Simulation summary

Calculations on wurtzite ZnO alloyed with Mg at 33.3% of the cation sites ((0001) film, biaxial strain ε = +2%, one Zn$_{32}$Mg$_{16}$O$_{48}$ quasirandom cell, lowest-lying unconstrained +P to −P path found, 48 f.u.) with r2SCAN+rVV10 (remark: not checked against measurements) yield a ΔE$_{sw}$ (switching barrier) of 51.4 meV per formula unit.
With HSE06 on r2SCAN+rVV10 geometries, we obtain for polar orthorhombic HfO$_2$ (space group 29) with cation-site Al at 6.25% and compensating O vacancies on 1.56% of the O sublattice ((001) film, -2% biaxial strain, Hf$_{30}$Al$_2$O$_{63}$ SQS cell, homogeneous polarization switching via Pbcm with O crossing the cation planes) (remark: not checked against measurements) a ΔE$_{sw}$ (switching barrier) of 155.1 meV per formula unit.
Calculations on ZrO$_2$ in the polar orthorhombic Pca2_1 phase ((001)-oriented layer strained biaxially by +2%, whole-crystal polarization flip where former spacer layers turn polar and former polar layers turn into spacers) with HSE06 on r2SCAN+rVV10 geometries (remark: not checked against measurements) yield a ΔE$_{sw}$ (switching barrier) of 40.6 meV per formula unit.
With PBEsol, we obtain for polar orthorhombic (Pca21) ZrO2 with Al on 6.25% of the cation sites and Ta on 6.25% of the cation sites (stress-free, one quasi-random Zr28Al2Ta2O64 cell, uniform polarization reversal through the tetragonal structure) (remark: not checked against measurements) a ΔE$_{sw}$ (switching barrier) of 29.7 meV per formula unit, an end-point energy difference of the switching path (final minus initial) at fixed dopant arrangement of 3.0 meV per formula unit and a half of the polarisation reversal 2P_s along the c-axis of 48.7 μC cm⁻².
Calculations on polar orthorhombic Hf$_{0.5}$Zr$_{0.5}$O$_2$ (space group 29) with cation-site In at 18.8% and compensating O vacancies on 4.69% of the O sublattice (stress-free cell, one SQS of composition Hf$_{13}$Zr$_{13}$In$_6$O$_{61}$, uniform +P to -P reversal, polar ↔ spacer layers) with PBEsol (remark: not checked against measurements; the polar phase is strongly distorted; a more distorted form of the stress-free polar phase is lower) yield a ΔE$_{sw}$ (switching barrier) of 35.3 meV per formula unit, an end-point energy difference of the switching path (final minus initial) at fixed dopant arrangement of 34.7 meV per formula unit and a half of the polarisation reversal 2P_s along the c-axis of 38.1 μC cm⁻².
With HSE06 on r2SCAN+rVV10 geometries, we obtain for polar orthorhombic (Pca21) HfO2 with Y on 6.25% of the cation sites and compensating vacancies on 1.56% of the O sites, with the dopants filling adjacent cation planes in turn, normal to the polar phase's b axis (stress-free, Hf30Y2O63 cell, uniform polarization reversal through the tetragonal structure) (remark: not checked against measurements) a ΔE$_{sw}$ (switching barrier) of 58.3 meV per formula unit.
With r2SCAN+rVV10, we obtain for wurtzite Al$_{0.67}$Sc$_{0.33}$N alloyed with B at 8.33% of the cation sites ((0001)-oriented film at -3% epitaxial strain, biaxial, one Al$_{28}$Sc$_{16}$B$_4$N$_{48}$ special quasirandom structure, uniform switching through the hexagonal layered (h-BN-type) phase) (remark: not checked against measurements) a ΔE$_{sw}$ (switching barrier) of 344.9 meV per formula unit and an end-point energy difference of the switching path (final minus initial) at fixed dopant arrangement of 16.8 meV per formula unit.
With HSE06 on r2SCAN+rVV10 geometries, we obtain for wurtzite AlN alloyed with Lu at 8.33% of the cation sites ((0001) film, biaxial strain ε = +3%, one Al$_{44}$Lu$_4$N$_{48}$ quasirandom cell, lowest-lying unconstrained +P to −P path found, 48 f.u.) (remark: not checked against measurements) a ΔE$_{sw}$ (switching barrier) of 63.4 meV per formula unit.
Calculations on polar orthorhombic ZrO$_2$ (space group 29) with cation-site Ca at 6.25% and compensating O vacancies on 3.12% of the O sublattice (stress-free cell, one SQS of composition Zr$_{30}$Ca$_2$O$_{62}$, uniform +P to -P reversal, polar ↔ spacer layers) with PBEsol (remark: not checked against measurements; the polar phase is strongly distorted; includes an atom's hop to another site) yield a ΔE$_{sw}$ (switching barrier) of 29.7 meV per formula unit, an end-point energy difference of the switching path (final minus initial) at fixed dopant arrangement of 15.9 meV per formula unit and a half of the polarisation reversal 2P_s along the c-axis of 39.5 μC cm⁻².
Calculations on Hf$_{0.5}$Zr$_{0.5}$O$_2$:Ce (Pca2₁, Ce on 6.25% of cation sites) ((001)-oriented film at +2% epitaxial strain, biaxial, one Hf$_{15}$Zr$_{15}$Ce$_2$O$_{64}$ special quasirandom structure, uniform switching in which polar layers become spacers and vice versa) with LDA (remark: not checked against measurements) yield a ΔE$_{sw}$ (switching barrier) of 24.6 meV per formula unit, an end-point energy difference of the switching path (final minus initial) at fixed dopant arrangement of -0.2 meV per formula unit and a half of the polarisation reversal 2P_s along the c-axis of 47.8 μC cm⁻².
With LDA, we obtain for polar orthorhombic Hf$_{0.5}$Zr$_{0.5}$O$_2$ (space group 29) with cation-site Bi at 12.5% and compensating O vacancies on 3.12% of the O sublattice (stress-free, one Hf$_{14}$Zr$_{14}$Bi$_4$O$_{62}$ SQS, homogeneous ferroelectric reversal, oxygen shifting across the cation planes via the Pbcm phase) (remark: not checked against measurements) a ΔE$_{sw}$ (switching barrier) of 151.3 meV per formula unit, an end-point energy difference of the switching path (final minus initial) at fixed dopant arrangement of 25.6 meV per formula unit and a half of the polarisation reversal 2P_s along the c-axis of 70.1 μC cm⁻².
With HSE06 on r2SCAN+rVV10 geometries, we obtain for Li and Ga co-doped wurtzite ZnO (4.17% and 4.17% of cation sites, respectively) (zero stress, single Zn$_{44}$Li$_2$Ga$_2$O$_{48}$ SQS, lowest-energy unconstrained switching path found, 48 f.u. reversed) (remark: not checked against measurements) a ΔE$_{sw}$ (switching barrier) of 51.0 meV per formula unit.